DFT results

tetragonal Cu3Ru in I4/mmm / r2SCAN+D3(BJ)-ATM / V/N 12.0 A^3/atom
orthorhombic Cd2SrGeSi in Fmm2 / r²SCAN / V/N 23.2 A^3/atom
InGaTe3 in Cmc21 / rVV10 / V/N 33.5 A^3/atom
tetragonal PbSn4 in I4/m / PET-OMat-S (machine-learned potential) / V/N 28.9 A^3/atom